First-principles data

* β-Si$_3$N$_4$, Ge$_\text{N}$ (site 1 of 2), sublattice concentration 1/16: MACE-MPA-0 (machine-learned potential) ΔE$_{sub}$ 6.94 eV
* monoclinic SnGe$_2$O$_6$ (C2), Ag$_\text{Sn}$, sublattice concentration 1/4: DFT-PBEsol ΔE$_{sub}$ 7.29 eV
* trigonal Hf$_3$ZrSe$_8$ (P-3m1), P$_\text{Se}$ (site 3 of 4), sublattice concentration 1/24: PBE+D3(BJ) ΔE$_{sub}$ 1.82 eV
* trigonal SiC (P3m1), Mo$_\text{Si}$ (site 2 of 5), sublattice concentration 1/20: DFT-PBE (remark: doubtful: it includes the strain energy of another functional's geometry) ΔE$_{sub}$ 4.04 eV
* trigonal Ba$_2$SrSn$_3$O$_9$ (P-3m1), N$_\text{O}$ (4-fold site), sublattice concentration 1/18: SevenNet-l3i5 (machine-learned potential) ΔE$_{sub}$ 4.90 eV
* hexagonal WMoS$_4$ (P-6m2), vanadium at the W position, sublattice concentration 1/4: PET-OMat-S+D3(BJ) (machine-learned potential) ΔE$_{sub}$ -0.32 eV
* monoclinic Ga$_5$PAs$_4$ (Cm), Ge$_\text{As}$ (site 1 of 2), sublattice concentration 1/12: DFT-PBEsol (remark: doubtful) ΔE$_{sub}$ 1.09 eV
* monoclinic GeSi$_2$O$_6$ (C2), Ga$_\text{Si}$, sublattice concentration 1/8: DFT-PBE ΔE$_{sub}$ 5.56 eV
* trigonal ScAl$_2$N$_3$ (P-3m1), C$_\text{N}$ (next to 1 Al and 4 Sc), sublattice concentration 1/18: PW91 (remark: doubtful: it includes the strain energy of another functional's geometry) ΔE$_{sub}$ 4.56 eV
* triclinic In$_5$AlSb$_6$ (P1), Zn$_\text{In}$ (site 1 of 5), sublattice concentration 1/10: LAK (remark: doubtful: it includes the strain energy of another functional's geometry) ΔE$_{sub}$ 0.68 eV
* InP, Hg$_\text{In}$, sublattice concentration 1/16: PBEsol+D3(BJ) (remark: doubtful: it includes the strain energy of another functional's geometry) ΔE$_{sub}$ 1.27 eV
* CrB-type CaSi (Cmcm), Y$_\text{Ca}$, sublattice concentration 1/16: DFT-PBEsol ΔE$_{sub}$ -0.46 eV
* B2 NiAl, Ge$_\text{Al}$, sublattice concentration 1/16: DFT (LDA) ΔE$_{sub}$ 0.97 eV
* trigonal In$_3$GaTe$_2$Se$_2$ (P3m1), Sb$_\text{Te}$ (site 1 of 2), sublattice concentration 1/8: PET-OMat-S+D3(BJ) (machine-learned potential) ΔE$_{sub}$ 1.25 eV
* InN, Cd$_\text{In}$, sublattice concentration 1/18: DFT-PBEsol ΔE$_{sub}$ 2.23 eV
* rhombohedral B$_{12}$AsP (R3m), Si$_\text{B}$ (site 1 of 4), sublattice concentration 1/48: DFT (LDA) (remark: doubtful: it includes the strain energy of another functional's geometry) ΔE$_{sub}$ 3.92 eV